Computed values

GGA-PBEsol predicts that the V8Pt(101) surface (I4/mmm) (8.6 Å film) has a surface energy γ of 2.96 J/m².
EAM (force field) gives the (001) surface of TaPd3 (P21/m) (9.0 Å film) a surface energy γ of 1.39 J/m².
SCAN+rVV10 predicts that the YPd2Si(10-10) surface (P6_3/mmc) (3.7 Å film) (remark: doubtful: it includes the strain energy of another functional's geometry) has a surface energy γ of 2.03 J/m².
HSE predicts that the PbBiO2F(001) surface (P2_1/m) (14.4 Å film) has a surface energy γ of 0.39 J/m².
MS-B86bl predicts that the In2Sn(100) surface (C2/m) (10.0 Å film) (remark: doubtful: it includes the strain energy of another functional's geometry) has a surface energy γ of 0.38 J/m².
HSE predicts that the Mg2InN(11-20) surface (R-3m) (8.0 Å film) (remark: doubtful: it includes the strain energy of another functional's geometry) has a surface energy γ of 1.18 J/m².
rigid-ion Morse (force field) predicts that the (100) surface of Ca2Zr3O8 (C2/m) (15.7 Å film) has a surface energy γ of 0.70 J/m².
GGA-PBEsol gives the BaMg2AuAg(100) surface (I4mm) (8.9 Å film) a surface energy γ of 0.76 J/m².
GGA-PBEsol gives the TiTaW4(100) surface (Cmmm) (4.5 Å film) a surface energy γ of 3.19 J/m².
GGA-PBEsol predicts that the Pt2NiAgAl6(11-20) surface (P3m1) (6.3 Å film) has a surface energy γ of 1.49 J/m².
r²SCAN predicts that the Ni8Sb(001) surface (I4/mmm) (7.2 Å film) has a surface energy γ of 2.04 J/m².
GGA-PBEsol gives the (110) surface of Sc3Ru2Cu (P4/mmm) (9.1 Å film) a surface energy γ of 1.90 J/m².